Simulation summary

r²SCAN run on InGaZnO4 in the amorphous phase, In atom (bonded to 5 O; 3.40 Å from the defect) at an O vacancy (charge 0; the missing O was bonded to 1 In, 1 Ga and 1 Zn; nearest metals Ga at 1.7 Å, Zn at 1.8 Å, In at 2.4 Å, Zn at 3.2 Å and In at 3.4 Å) (remark: such values missed their lab check, which had only other elements; a learned potential made the glass) finished: ¹¹⁵In quadrupolar coupling constant C_Q = 258 MHz, EFG asymmetry parameter η = 0.29